Computed values

S transport along the coincidence interface of Mo(110) with TiN(111), Ti-terminated, 14:13 supercell match, relative rotation 0.8°, with the strain (0.2% and -2.7%) applied to TiN
functional: PBEsol
remark: the same calculation in r2SCAN missed its lab check; an idealized interface
energy of the substitutional S above the most stable state of S there: 0.00 eV
energy of the S interstitial or interstitialcy above the most stable state of S there: 0.01 eV

S transport along the coincidence interface of Ru(0001) with TiN(111), Ti-terminated, 16:13 supercell match, relative rotation 13.9°, with the strain (0.3% and 0.3%) applied to TiN
functional: RPBE
remark: the same calculation in r2SCAN missed its lab check; an idealized interface
energy of the substitutional S above the most stable state of S there: 0.00 eV
energy of the pair of substitutional S and a vacancy on Ru sites above the most stable state of S there: 0.76 eV
energy of the S interstitial or interstitialcy above the most stable state of S there: 1.01 eV

interphase-boundary diffusion of S along coincidence-matched Rh(111)/Ta-terminated WC-prototype TaN(0001), 16:13 supercell match, relative rotation 13.9°, with the strain (1.5% and 1.5%) applied to TaN
functional: r²SCAN
remark: this method missed its lab check; an idealized interface
energy of the substitutional S above the most stable state of S there: 0.00 eV

sulfur migration along a Σ5 [001](310) symmetric tilt grain boundary of bcc-Mo
functional: r²SCAN
remark: this method missed its lab check
energy of the substitutional S above the most stable state of S there: 0.56 eV
energy of the S interstitial or interstitialcy above the most stable state of S there: 0.00 eV